DFT results

InAlSe2 (C2/c)
functional: r2SCAN+rVV10
modulus of elasticity in shear: 14.1 GPa
E: 35.5 GPa
transverse contraction ratio: 0.26
mass per unit volume: 4.76 g/cm³
K: 22.0 GPa
elastic anisotropy index Aᵁ: 1.5

Pb2Bi2S5 (No. 164)
functional: r2SCAN+rVV10 shifted to the HSE06 gap
calculated absorption edge offset above E_g: 0.30 eV
lowest photon energy with direct absorption coefficient α_dir ≥ 10 μm⁻¹: 1.84 eV
optical absorption coefficient for vertical transitions at a wavelength of 589 nm: 8.3 per μm
ideal solar cell efficiency η (thickness L = 0.5 μm, direct absorption): 26.6 %

Y2HfS5 (No. 63)
functional: r2SCAN+rVV10
E_coh with spin-orbit coupling: 5.87 eV atom⁻¹

Rb3Cd2ZnF9 (P-3m1)
functional: r2SCAN
cadmium electric field gradient (V_zz): -0.37 ×10²¹ V/m²
quadrupole asymmetry parameter for cadmium: 0.00
zinc electric field gradient (V_zz): 0.26 ×10²¹ V/m²
quadrupole asymmetry parameter for zinc: 0.00
magnitude of the Zn quadrupole coupling constant: 0.766 MHz
highest Zn NQR frequency: 0.230 MHz

Ba2Ir2In (No. 15)
functional: r2SCAN
11 component of the elastic stiffness tensor in Voigt notation: 97.4 GPa
12 component of the elastic stiffness tensor in Voigt notation: 42.0 GPa
13 component of the elastic stiffness tensor in Voigt notation: 54.9 GPa
22 component of the elastic stiffness tensor in Voigt notation: 77.1 GPa
23 component of the elastic stiffness tensor in Voigt notation: 44.9 GPa
33 component of the elastic stiffness tensor in Voigt notation: 103 GPa

CaMg5P4 (No. 164)
functional: r2SCAN shifted to the HSE06 gap
calculated absorption edge offset above E_g: 0.90 eV
lowest photon energy with direct absorption coefficient α_dir ≥ 10 μm⁻¹: 3.15 eV
optical absorption coefficient for vertical transitions at a wavelength of 589 nm: 0.00 per μm
ideal solar cell efficiency η (thickness L = 0.5 μm, direct absorption): 4.2 %

MnPaSe3 (Cmcm)
functional: r2SCAN shifted to the HSE06 gap
calculated absorption edge offset above E_g: 0.20 eV
lowest photon energy with direct absorption coefficient α_dir ≥ 10 μm⁻¹: 1.27 eV
optical absorption coefficient for vertical transitions at a wavelength of 589 nm: 5.8 per μm
ideal solar cell efficiency η (thickness L = 0.5 μm, direct absorption): 25.9 %

RbPd2O3 (No. 166)
functional: r2SCAN
rubidium electric field gradient (V_zz): -10.4 ×10²¹ V/m²
quadrupole asymmetry parameter for rubidium: 0.00
magnitude of the Rb quadrupole coupling constant: 33.6 MHz
highest Rb NQR frequency: 16.8 MHz
oxygen electric field gradient (V_zz): -4.69 ×10²¹ V/m²
quadrupole asymmetry parameter for oxygen: 1

Mg3Rh5Si6 (No. 59)
functional: r2SCAN
colour parameter L*: 76
CIE a*: 4
b* (CIELAB color): 3
CIELAB chroma: 5

ZrNb2Mo (No. 123)
functional: r2SCAN
ħω_p: 6.02 eV
RMS Fermi velocity: 4.70 ×10⁵ m/s
ρ_0λ product: 7.09 ×10⁻¹⁶ Ω m²
smallest intraband plasma frequency: 5.48 eV
max. plasma freq.: 6.27 eV
resistivity–mean free path product along the best axis: 6.31 ×10⁻¹⁶ Ω m²

La3Rh2Pd2Ge4 (No. 71)
functional: r2SCAN
ρλ along the worst axis: 32.7 ×10⁻¹⁶ Ω m²

CoSeI (No. 59)
functional: r2SCAN+rVV10
average net Bader charge per Co atom: 0.57 e
average net Bader charge per Se atom: -0.33 e
average net Bader charge per I atom: -0.24 e